First-principles data

amorphous InGaZnO4 (cooled at 270 K/ps), O atom (of a hydroxyl; neighbours In at 2.18 Å (which has 6 O), In at 2.23 Å (6 O); H at 0.992 Å; 0.99 Å from the defect) at interstitial H (charge -1; as a hydroxyl; nearest metals Zn at 2.6 Å, In at 2.6 Å, In at 2.7 Å, Ga at 3.0 Å and In at 3.4 Å)
functional: r2SCAN ΔSCF
remark: a learned potential made the glass; metals trap two of the electrons, and in HSE06 such forms are almost never as stable as charge +1; without the cell's charged background, about 0.2 eV higher per unit of positive charge
ΔBE(O 1s) relative to the O mean in the defect-free film: 0.24 eV

hydroxylated wurtzite ZnO(0001) surface with 5.6 OH per nm² in bridge sites, intact adsorbed EtOH, coverage 0.92 per nm²
functional: r2SCAN on r2SCAN+rVV10 geometries
remark: the slab has an unscreened polarization field; at best metastable, as a reacted form is lower; a bond of the surface opens
ΔVL on adsorption with respect to the adsorbate-free substrate: 0.88 eV

OH-terminated α-cristobalite SiO2(101) bearing 4.9 single Si–OH groups per square nanometer, C atom (in C4H12N2Si; bonded to 3 H and N; one of 3 alike) of the adsorbed product of the step O-SiH(NMe2)2* + H → O-SiH(NMe2)(NMeCH2)* + H2 (earlier: SiH(NMe2)3 binds at O-H and loses NMe2 as HNMe2), coverage 0.61 per nm²
functional: PBEsol ΔSCF on r2SCAN+rVV10 geometries
remark: its lab check passed, but had no case like this; the product may have lower forms
C 1s BE (vs. E_vac of the adsorbate-free surface, one-point calibration to experiment): 291.22 eV

hydroxylated monoclinic HfO2(001), with 7.6 bridging OH per nm², band of the rock of CH3 bonded to Si (mixed with the antisymmetric Si-C stretch of CH3 bonded to Si; the 2nd highest in wavenumber of 3 such; 2 modes per cell) at the reacting site after the step O-H* + SiMe3(NMe2) → O-SiMe3* + HNMe2, 1.1 nm² cell
functional: r2SCAN+rVV10
remark: the product may have lower forms
band composition (share of the assigned motion): 62 %

O vacancy near the interface of Hf0.5Zr0.5O2/SiO2 on the (001) surface of Si, 0.1 Å into the amorphous SiO2 from interface 2, the first interface of SiO2 with Hf0.5Zr0.5O2, total charge +1, reaction: H in the O vacancy → the vacancy + H on a nearby anion
functional: DFT (r2SCAN)
remark: one path at one site in one model; the products have a lower arrangement; not checked against measurements
activation energy for the reverse reaction, Ea,r: 0.09 eV
reaction energy ΔEr (EFS − EIS): 2.07 eV

the gas-phase dissociative electron attachment e⁻ + SeHF → SeF + H⁻
functional: B2GP-PLYP-D3(BJ)//ωB97X-D3(BJ)
remark: not checked against measurements
0 K thermochemical threshold energy: 2.45 eV

non-crystalline In-Zn oxide of metal composition In:Zn = 1:3, O atom (of a hydroxyl; neighbours Zn at 1.99 Å (which has 4 O), Zn at 2.01 Å (4 O), Zn at 2.02 Å (4 O); H at 0.995 Å; 1.0 Å from the defect) at interstitial H (charge +1; as a hydroxyl; nearest metals Zn at 2.5 Å, Zn at 2.5 Å, Zn at 2.5 Å, Zn at 2.6 Å and Zn at 2.7 Å), 1 eV broadening, energy scale calibrated to ZnO's measured peak
functional: r2SCAN with half a core hole
remark: not checked against measurements; a learned potential made the glass
oxygen K-edge photoabsorption cross section at peak 1 of 3: 1.19 Mb
O K-edge absorption cross section at the 2nd of 3 peaks: 0.96 Mb
O K-edge NEXAFS cross section at the 3rd of 3 maxima: 1.09 Mb

ScF2⁺ → ScF⁺ + F (gas phase)
functional: ωB97M-V//ωB97X-D3(BJ)
remark: not checked against measurements; unsure, as CCSD(T) disagrees
ΔE_diss(0 K): 5.85 eV

W [Im-3m], freestanding [111]-oriented nanowire, 0.47 nm in diameter,, 3 atoms per repeat
functional: DFT (r2SCAN)
remark: magnetic here, unlike the bulk, perhaps spuriously; functionals differ widely on its moments; another spin state competes
density of states at the Fermi level: 0.916 states/(eV atom)

Fe-substituted Pbca HfO2 (antipolar orthorhombic), Fe/(all cations) = 12.5%, compensating O vacancy site fraction = 3.12%, stress-free, one quasi-random Hf28Fe4O62 cell
functional: DFT (r2SCAN)
remark: not checked against measurements; an electronic state is unsure
min(apc, bpc, cpc): 4.997 Å
intermediate pseudocubic lattice constant: 5.034 Å
longest pseudocubic lattice constant: 5.221 Å

the reaction Si(CH3)3* → Si(CH3)2* + CH3* on Cu(111)
functional: RPBE//rev-vdW-DF2
remark: only an estimate, as no saddle converged
activation energy from the adsorbed reactant: 1.24 eV

CuCl (110) surface, ligand transfer Cl* + H(Me2amd) → Me2amd* + HCl (Me2amd = N,N'-dimethylacetamidinate), which hands Me2amd to a top Cu atom (originally bonded to 3 Cl), 1.60 nm² cell
functional: r2SCAN+rVV10
remark: not checked against measurements; the whole slab distorted, so it may not be the real surface
energy of adsorption before the reaction step (negative if bound): -1.44 eV
final-state energy before desorption, relative to the separated reactants: -0.05 eV
ΔE_rxn (separated reactants → separated products, lowest-energy surface configuration found): -0.11 eV